Calculated properties

formula & space group & method & result \\
\hline
orthorhombic CoPZr$_{2}$ & Amm2, #38 & r2SCAN & EFG tensor eigenvalue V$_{zz}$ for Co 1.12 ×10²¹ V/m²; Co-site field-gradient asymmetry parameter 0.63; magnitude of e²qQ/h at the Co site 11.4 MHz; max. NQR freq. (Co) 2.34 MHz; EFG tensor eigenvalue V$_{zz}$ for P -1.16 ×10²¹ V/m²; P-site field-gradient asymmetry parameter 0.64 \\
NaBaFe4As4 & Cmmm & r2SCAN & electron occupation of the 5p subshell per barium atom 6.0; Ba 5p-band center vs. E$_{F}$ (occupied states) -14.05 eV; electron occupation of the 3d subshell per iron atom 6.6; Fe 3d-band center vs. E$_{F}$ (occupied states) -3.34 eV; electron occupation of the 4s subshell per arsenic atom 1.7; As 4s-band center vs. E$_{F}$ (occupied states) -11.46 eV \\